Computed values

compound; space group; method; ΔHf [eV per atom]
orthorhombic Cr2TaO6; Pbcn; r2SCAN+U+rVV10; -2.57
monoclinic K2Be5P4; Cm; DFT-r2SCAN; -0.41